formula	symmetry	method	ΔEf [eV/atom]
BaEuNi4P4	C2/m	PBEsol	-0.86